{"compound": "Cs3MoO3H3", "space_group": "R3", "method": "r2SCAN meta-GGA", "m_e* [m0]": 1.17}
{"compound": "Ga12AuPtSr2", "space_group": "I4/mmm, no. 139", "system": "(100) plane strained biaxially by +1%", "method": "HSE06 hybrid DFT", "volume [Å3/atom]": 20}
{"compound": "C4H12Br4FeAs", "space_group": "F-43m, no. 216", "system": "+4.5% shear deformation between [001] and [110]", "method": "r²SCAN+D3(BJ)", "hole effective mass (harmonic mean over directions) [m0]": 1.135, "largest single-site spin moment (m_max) [Bohr magnetons]": 3.858, "strain energy E_s [meV/atom]": 0.456, "τ [GPa]": 0.214}
{"compound": "GaSiP", "space_group": "R3m, no. 160", "method": "GGA-PBEsol", "m_e* [m0]": 0.32}